At the r²SCAN+rVV10 level, B₂O₃–SiO₂ glass (43.9 mol% B₂O₃, 56.1 mol% SiO₂) (remark: a learned potential made the glass) shows a material density of 1.972 g/cm^3, a tensile modulus of 36.664 GPa, a ⟨CN_cation⟩ of 3.389, a mean bond distance of 1.483 Å and a per-atom formation energy of -2.712 eV/atom. According to r²SCAN+rVV10, GeO₂–TiO₂ glass (68 mol% GeO₂, 32 mol% TiO₂) (remark: a learned potential made the glass) has a material density of 3.75 g/cm^3. At the DFT (r2SCAN) level, amorphous Ta76Ni12Si12 (remark: a learned potential made the glass) shows a material density of 14.537 g/cm^3, a mean coordination number ⟨r⟩ of 12.383, a mean bond distance of 2.894 Å and a per-atom formation energy of -0.073 eV/atom. At the r²SCAN+rVV10 level, HfO₂–MgO glass (74 mol% HfO₂, 26 mol% MgO) (remark: a learned potential made the glass) shows a material density of 8.407 g/cm^3, a tensile modulus of 149.970 GPa, a ⟨CN_cation⟩ of 6.050, a mean bond distance of 2.091 Å and a per-atom formation energy of -3.583 eV/atom. According to r²SCAN+rVV10, Sn₆Sb₉Se₈₅ glass (at.%) (remark: a learned potential made the glass) has a material density of 4.570 g/cm^3, a tensile modulus of 14.638 GPa, a mean bond distance of 2.481 Å and a per-atom formation energy of -0.024 eV/atom. According to r²SCAN+rVV10, PbO–Ta₂O₅ glass (66.7 mol% PbO, 33.3 mol% Ta₂O₅) (remark: a learned potential made the glass) has a material density of 7.98 g/cm^3. According to DFT (r2SCAN), glassy Fe₇₄W₁₀B₁₆ (at.%) (remark: a learned potential made the glass) has a material density of 9.047 g/cm^3, a mean coordination number ⟨r⟩ of 12.36, a mean bond distance of 2.534 Å and a per-atom formation energy of 0.125 eV/atom. According to r²SCAN+rVV10, In₁₀As₂₇Se₆₃ glass (at.%) (remark: a learned potential made the glass) has a material density of 4.696 g/cm^3, a tensile modulus of 17.693 GPa, a mean coordination number ⟨r⟩ of 2.700, a mean bond distance of 2.513 Å and a per-atom formation energy of -0.153 eV/atom. At the r²SCAN+rVV10 level, amorphous Si88Al12 oxynitride with 11% N (remark: a learned potential made the glass) shows a material density of 2.410 g/cm^3, a tensile modulus of 93.240 GPa, a ⟨CN_cation⟩ of 4.005, a mean bond distance of 1.651 Å and a per-atom formation energy of -2.717 eV/atom. According to r²SCAN+rVV10, Nb₂O₅–La₂O₃–SiO₂ glass (68.2 mol% Nb₂O₅, 18.7 mol% La₂O₃, 13.1 mol% SiO₂) (remark: a learned potential made the glass) has a material density of 4.74 g/cm^3. At the r²SCAN+rVV10 level, amorphous Hf83Si17 oxide (remark: a learned potential made the glass) shows a material density of 8.31 g/cm^3. According to r²SCAN+rVV10, amorphous Hf78Sc22 oxide (remark: a learned potential made the glass) has a material density of 8.35 g/cm^3. At the r²SCAN+rVV10 level, amorphous In62Ga22Zn16 oxide (remark: a learned potential made the glass) shows a material density of 6.354 g/cm^3, a tensile modulus of 103.529 GPa, a ⟨CN_cation⟩ of 5.139, a mean bond distance of 2.084 Å and a per-atom formation energy of -1.797 eV/atom. According to r²SCAN+rVV10, Sb₆Te₇₀Se₂₄ glass (at.%) (remark: a learned potential made the glass) has a material density of 5.543 g/cm^3, a tensile modulus of 18.218 GPa, a mean coordination number ⟨r⟩ of 2.277, a mean bond distance of 2.753 Å and a per-atom formation energy of 0.079 eV/atom. According to a learned potential, SiO₂–Ta₂O₅–Sc₂O₃ glass (88.3 mol% SiO₂, 8.9 mol% Ta₂O₅, 2.8 mol% Sc₂O₃) has a mass density ρm of 3.071 g/cm^3, an atomic number density of 65.476 atoms/nm³ and a ⟨CN_cation⟩ of 4.227. According to r²SCAN+rVV10, Ga₂O₃–ZnO glass (44.9 mol% Ga₂O₃, 55.1 mol% ZnO) (remark: a learned potential made the glass) has a material density of 5.23 g/cm^3.